{"compound": "L12 FeNi₃", "space_group": "Pm3̄m", "system": "-3% uniaxial strain along [110], other dimensions held", "method": "r²SCAN+rVV10", "calculated energy band gap [eV]": 0.0}
{"compound": "KGeO6I", "space_group": "P312", "method": "PBEsol", "calculated energy band gap [eV]": 2.7}
{"compound": "CrVMoNbC₂", "space_group": "P4mm", "method": "TPSS", "remark": "doubtful: it includes the strain energy of another functional's geometry", "E_mix (ref. NbMoCr₂C₂ and NbMoV₂C₂, both P4mm) [meV/atom]": -27.56}
{"compound": "AlNbTiC", "space_group": "P6̄m2", "method": "SCAN+rVV10", "mean atomic volume [Å³/atom]": 14}
{"compound": "Zr3TiV2C6", "space_group": "P3m1", "method": "PBEsol", "mean atomic volume [Å³/atom]": 11}
{"compound": "K2ThSb2", "space_group": "P-3m1", "method": "PET-OMat-S (machine-learned potential)", "remark": "without LO-TO splitting", "ω_max(Γ) [1/cm]": 140}
{"compound": "La₄Te₂Se₂HF₃", "space_group": "Cm", "method": "PBEsol", "modulus of rigidity (Hill average) [GPa]": 43.71, "Hill-averaged Young's modulus [GPa]": 110.8, "Γ-point frequency of the computational cell's topmost phonon branch [1/cm]": 946.3, "E_mix (ref. La₂TeSeH₂ and La₂TeSeF₂, both P6̄m2) [meV/atom]": 2.838, "ν_VRH": 0.267, "longitudinal sound velocity v_l (polycrystalline) [km/s]": 4.580}
{"compound": "IrPbRbH₆", "space_group": "P3m1", "method": "HSE06", "calculated direct band gap [eV]": 3.135}
{"compound": "HfWTi2Si4", "space_group": "Pmm2", "method": "HISS", "electronic DOS in a window of about ±0.2 eV centered on the Fermi energy [states/eV per atom]": 0.348}
{"compound": "Mo₂HfWS₈", "space_group": "P6̄m2", "method": "LDA (VWN)", "electronic DOS in a window of about ±0.4 eV centered on the Fermi energy [states/eV per atom]": 0.109}
{"compound": "Al₂GaPN₂", "space_group": "P3m1", "method": "PBEsol", "compression modulus [GPa]": 130}
{"compound": "Cu₂NaTlSe₂", "space_group": "P3̄m1", "method": "PET-OMat-S (machine-learned potential)", "compression modulus [GPa]": 41}
{"compound": "SnAu₂MgCa", "space_group": "I4̄m2", "method": "SevenNet-0 (machine-learned potential)", "compression modulus [GPa]": 64}
{"compound": "Ca₂Sr₆N₄Se", "space_group": "R3m", "method": "PET-OMat-S (machine-learned potential)", "formation enthalpy [eV per atom]": -0.8}
{"compound": "BVO4", "space_group": "I41/amd", "method": "r2SCAN", "formation enthalpy [eV per atom]": -2.4}
{"compound": "ordered BaMg₀.₇₅Zn₀.₂₅Ge", "space_group": "I4̄2m", "method": "SevenNet-l3i5 (machine-learned potential)", "mean atomic volume [Å³/atom]": 29}
{"compound": "Cd₂MgS₂Se", "space_group": "Imm2", "system": "at 2 GPa", "method": "LDA", "calculated direct band gap [eV]": 1.422}
{"compound": "ordered Na₀.₅Li₁.₅Se", "space_group": "P4̄m2", "method": "PET-MAD-S 1.6+D3(BJ) (machine-learned potential)", "modulus of rigidity (Hill average) [GPa]": 20.17, "Hill-averaged Young's modulus [GPa]": 50.48, "elastic stiffness constant C11 [GPa]": 64.15, "elastic stiffness constant C12 [GPa]": 18.88, "elastic stiffness constant C13 [GPa]": 18.76, "elastic stiffness constant C33 [GPa]": 63.65}
{"compound": "TaNbWSi6", "space_group": "Fmm2", "method": "PET-MAD-S 1.6 (machine-learned potential)", "mean atomic volume [Å³/atom]": 14}
{"compound": "ordered W₀.₅Mo₀.₅Pt", "space_group": "P4/mmm", "method": "SCAN", "formation enthalpy [eV per atom]": -0.4}
{"compound": "Sc₂AsSe", "space_group": "P6₃/mmc", "method": "r2SCAN", "ρ_calc [g/cc]": 4.907, "average nearest-neighbour interatomic distance [angstrom]": 2.709, "unit-cell parameter a [angstrom]": 3.843, "cell length c [angstrom]": 12.90, "average of the 6 shortest interatomic distances from the Se site [angstrom]": 2.816}
{"compound": "Ga₃PAs₂", "space_group": "P3m1", "system": "+1.5% uniaxial strain along [0001]", "method": "MACE-MPA-0+D3(BJ) (machine-learned potential)", "mean atomic volume [Å³/atom]": 22}
{"compound": "BiAgSBr₂", "space_group": "Cmcm", "method": "TM", "calculated energy band gap [eV]": 0.6}
{"compound": "Zn₃CdMg₂O₆", "space_group": "P3m1", "system": "+1.6% biaxial strain in the (10-10) plane, other dimensions held", "method": "r2SCAN", "remark": "without LO-TO splitting", "ω_max(Γ) [1/cm]": 611}